First-principles data

ordered RhIn₀.₂₅Al₀.₇₅ [P4/mmm], under biaxial strain of -3% in the (001) plane / r²SCAN / strain component in the direction normal to (001) 4.528 %
LaNd₂SnO [P4/mmm], under biaxial strain of +1% in the (001) plane / PBEsol / strain component in the direction normal to (001) -0.592 %
TaMoCo₄Al₂ [P4/mmm], under biaxial strain of +0.75% in the (001) plane / PBEsol / strain component in the direction normal to (001) -0.905 %
FePt₆Ni [P4/mmm], under biaxial strain of +1.5% in the (001) plane / PBEsol / strain component in the direction normal to (001) -1.842 %
Mn2FeAl3 [P4/mmm], +2% biaxial strain in the (001) plane / PBEsol / strain component in the direction normal to (001) -2.394 %
Hg2Zn3Te5 [I-4m2], -1.5% biaxial strain in the (001) plane / r²SCAN / strain component in the direction normal to (001) 1.775 %
CaScAl₆ [P4/mmm], under biaxial strain of -3% in the (001) plane / r²SCAN / strain component in the direction normal to (001) 1.226 %
tetragonal scheelite BiVO₄, under biaxial strain of +1.6% in the (001) plane / HSE06 / strain component in the direction normal to (001) -1.697 %
Sr2Zn3Ga4Si [P-4m2], +0.8% biaxial strain in the (001) plane / r²SCAN / strain component in the direction normal to (001) -0.519 %
tetragonal GdNbO₄, under biaxial strain of +1.2% in the (001) plane / PBEsol / strain component in the direction normal to (001) -0.836 %
Ag₂Bi₂ZrO₄Se₂ [I4/mmm], under biaxial strain of +1.5% in the (001) plane / r²SCAN / strain component in the direction normal to (001) -1.169 %
ScMn₂Al₅ [I4/mmm], under biaxial strain of +0.8% in the (001) plane / r²SCAN / strain component in the direction normal to (001) -0.417 %
Sr2Ti2Sb2OF2 [I4/mmm], +2.25% biaxial strain in the (001) plane / r²SCAN / strain component in the direction normal to (001) -2.414 %
Sm₄SbSe₃ [I4/mmm], under biaxial strain of -2% in the (001) plane / PBEsol / strain component in the direction normal to (001) 0.150 %
NiCu₆Zn [P4/mmm], under biaxial strain of -1.5% in the (001) plane / r²SCAN / strain component in the direction normal to (001) 2.143 %
MnCuZn₆ [P4/mmm], under biaxial strain of +2% in the (001) plane / PBEsol / strain component in the direction normal to (001) -2.902 %